Calculated properties

According to r2SCAN meta-GGA, barium lead nitride (Ba9Pb3N2) (P-3m1, no. 164) has an electrons per atom (filled shells, N 2p) of 4.7 and a band centre from the Fermi level (filled shells, N 2p) of -2.29 eV. According to r2SCAN meta-GGA, the Ba-Ag-In-Al compound Ba2Ag3In4Al (P-4m2, no. 115) has an interband ε2 (3 eV) of 9.6 and an interband ε2 (5 eV) of 4.7. At the r²SCAN+rVV10 level, Li(NH3)At (P21) shows a mean Bader basin volume (Li) of 4.0 Å³, a mean Bader basin volume (N) of 19.8 Å³, a mean Bader basin volume (H) of 4.5 Å³ and a mean Bader basin volume (At) of 63.5 Å³. At the r²SCAN+rVV10 level, C13H8BrClFNO (P-1, no. 2) shows an electron density of states mass of 6.2 m_e, an effective density of conduction states at 300 K of 3.9e+20 per cm³, a distance to the next conduction band of 0.19 eV, a hole mass of 5.9 m_e, a hole density of states mass of 7.0 m_e and an effective density of valence states at 300 K of 4.6e+20 per cm³.